Simulation summary

rev-vdW-DF2//r²SCAN+rVV10 predicts that tetrakis(dimethylamido)hafnium adsorbed on a full inhibitor layer of FC6H4NH2 (bound by FC6H4NH2 + OH* → C6H5NF* + H2O; 3.3 per nm²) on a-HfO₂ with a surface OH coverage of 6.7 per nm² (1.19 nm² cell) (remark: not checked against measurements; one patch of a glass that a learned potential made) has an adsorption energy for molecular (undissociated) adsorption, negative if favorable of -0.74 eV.
optB88-vdW//r²SCAN+rVV10 predicts that the reaction N-H* + RuCp2 → N-Ru(C5H5)* + CpH (RuCp2 = bis(cyclopentadienyl)ruthenium) on (111)-oriented TiN terminated by a full monolayer of NH instead of the next plane of nitrogen (0.93 nm² cell) (remark: not checked against measurements) has an energy of the separated products relative to the separated reactants of 0.68 eV.